First-principles data

formula  case  theory  remark  result
dehydrated amorphous SiO₂ surface exposing strained silicon atoms and bearing 1.4 free OH groups per square nanometer  C atom (bonded to 2 H, O and C) of intact adsorbed SiMe3(OEt), adsorption density 0.69 nm⁻²  r2SCAN ΔSCF on r2SCAN+rVV10 geometries  not checked against measurements; one small patch, and a learned potential made the glass; the surface is metastable, as it has a lower form  core-level C 1s binding-energy shift (relative to C bonded to 2 H, O and C in gaseous SiMe3(OEt)) 0.93 eV; initial-state part of the C 1s shift (relative to C bonded to 2 H, O and C in gaseous SiMe3(OEt)) 1.71 eV; final-state (screening) part of the C 1s shift (relative to C bonded to 2 H, O and C in gaseous SiMe3(OEt)) -0.78 eV
Si(100)-p(2×2) (clean, buckled dimers)  C atom (bonded to H, 2 C and Pt) of intact adsorbed Pt(MeCp)Me3, adsorption density 0.85 nm⁻²  PBEsol ΔSCF on r2SCAN+rVV10 geometries  not checked against measurements; partly dissociated, with a bond stretched by over 18%; at best metastable, as a reacted form is lower; less sure, as electrons probably drifted into a level that the hole pulls down  core-level C 1s binding-energy shift (relative to C bonded to H, 2 C and Pt in gaseous Pt(MeCp)Me3, 1.41, 1.43 and 2.33 Å from its heavy neighbours) -0.89 eV